[TASK] B2 ScCu (remark: not checked against measurements): areal ballistic conductance for transport normal to the (001) plane = 0.750 ×10¹⁵ S/m², areal ballistic conductance for transport normal to the (110) plane = 0.844 ×10¹⁵ S/m², areal ballistic conductance for transport normal to the (111) plane = 0.880 ×10¹⁵ S/m², orientation-averaged ballistic conductance per unit area = 0.837 ×10¹⁵ S/m²